Simulation summary

Formula	System	Theory	Remark	Out-of-plane electric field in the film (negative if it opposes the polarization) [MV/cm]
polar o-phase (Pca21) Hf0.5Zr0.5O2 (111) layer between two grounded Mo (111) contacts	6 cation planes thick, ordered alloy, bcc Mo strained to fit the film, abrupt single-domain model, polarization counted from cubic fluorite	LDA on r2SCAN+rVV10 geometries	not checked against measurements; the electrode is strained by up to 7.2%	1.6
short-circuited Ru(0001)/Pca2_1-Hf0.5Zr0.5O2(111)/Ru(0001) heterostructure	6 cation planes thick, ordered alloy, hcp Ru strained to fit the film, abrupt single-domain model, polarization counted from cubic fluorite, with W in place of all the outermost cations and 1 O added for each outermost cation at its top interface, polarized away from the top interface	TASK on r2SCAN+rVV10 geometries	not checked against measurements; the film became distorted at an interface	1.1
shorted MIM capacitor with a wurtzite Al0.67Sc0.33N(0001) dielectric and Al(111) electrodes	8 cation planes thick, ordered alloy with zigzag chains of the rarer cation, fcc Al strained to fit the film, abrupt single-domain model, with 1/3 H added for each outermost cation at its top interface, polarized toward the top interface	TASK on r2SCAN+rVV10 geometries	not checked against measurements; an electrode reconstructed	0.6
(001)-oriented SrRuO3/P4mm-PbTiO3/SrRuO3 heterostructure with SrO-terminated electrodes under short-circuit boundary conditions	17 cation planes thick, ending in TiO2, at -1% biaxial strain, cubic perovskite SrRuO3 strained to fit the film, abrupt single-domain model	r2SCAN+rVV10	not checked against measurements; sensitive to spin; carriers spilled into the film in r2SCAN+rVV10, so barriers and fields reflect a pinned band edge, not the interface	-5.5
shorted TiN/KNbO3/TiN ferroelectric capacitor (tetragonal P4mm film, all layers (001)-oriented)	17 cation planes thick, ending in KO, rock-salt TiN strained to fit the film, abrupt single-domain model, polarity named as it started	r2SCAN+rVV10	not checked against measurements; the electrode is strained by up to 6.0%; the film lost most of its polarization as it relaxed; carriers spilled into the film in r2SCAN+rVV10, so barriers and fields reflect a pinned band edge, not the interface; rough, as the potential in the film isn't linear	0.1
a shorted capacitor of wurtzite Al0.67Sc0.33N (0001) between TiN(001) electrodes	8 cation planes thick, ordered alloy with zigzag chains of the rarer cation, rock-salt TiN strained to fit the film, abrupt single-domain model	PBEsol on r2SCAN+rVV10 geometries	not checked against measurements; the electrode is strained by up to 5.6%; a band edge is near the Fermi level in r2SCAN+rVV10, so carriers may spill into the film	-5.4
(001)-oriented SrRuO3/P4mm-KNbO3/SrRuO3 heterostructure with SrO-terminated electrodes under short-circuit boundary conditions	17 cation planes thick, ending in NbO2, cubic perovskite SrRuO3 strained to fit the film, abrupt single-domain model	LDA on r2SCAN+rVV10 geometries	not checked against measurements; carriers spilled into the film in r2SCAN+rVV10, so barriers and fields reflect a pinned band edge, not the interface	-1.6
(001)-oriented SrRuO3/P4mm-BaTiO3/SrRuO3 heterostructure with SrO-terminated electrodes under short-circuit boundary conditions	17 cation planes thick, ending in TiO2, cubic perovskite SrRuO3 strained to fit the film, abrupt single-domain model	LDA on r2SCAN+rVV10 geometries	not checked against measurements; a band edge may be pinned at the Fermi level	-2.0